First-principles data

According to DFT-HSE06, FeCo2Pd5 (space group Cmmm) has a computed band gap of 0.00 eV.
According to SOGGA11-X, SrPbSCl2 (space group P2/m) has a computed band gap of 4.52 eV.
At the DFT-PBEsol level, Ti2IrCo (space group R-3m) shows a computed band gap of 0.00 eV.
According to DFT-PBEsol, lanthanum stannate pyrochlore (+3% uniaxial strain parallel to [110]) has a computed band gap of 2.62 eV. Experimentally, unstrained La2Sn2O7 (pyrochlore, Fd-3m) has a band gap of 4.5 eV.
At the HSE06+D3(BJ) level, C7H4NiO2S7 (space group C2/c) (P = 1 GPa) shows a computed band gap of 0.82 eV.
At the HSE06+D3(BJ) level, AuC2N3 (space group Cmcm) shows a computed band gap of 3.15 eV.
According to SCAN+rVV10, ScAgHfSe4 (space group Imma) has a computed band gap of 0.59 eV.
At the LDA+SOC level, NiAs-type aluminum arsenide (space group P63/mmc) (+1% uniaxial strain parallel to [0001]) shows a computed band gap of 0.00 eV. In experiments on unstrained AlAs (F-43m), the band gap is 2.16 eV (approximate).
According to evGW0@r²SCAN, ZrAs2O6F2 (space group P-3m1) (+1.2% uniaxial strain along [0001]) has a computed band gap of 7.35 eV.
At the DFT-HSE06 level, Nb3W2 (space group I4/mmm) shows a computed band gap of 0.00 eV.
At the DFT-r2SCAN level, LiMgPdPb (space group F-43m) shows a computed band gap of 0.00 eV.
According to DFT-HSE06, Mg2GaSbN4 (space group Pmc21) has a computed band gap of 2.14 eV.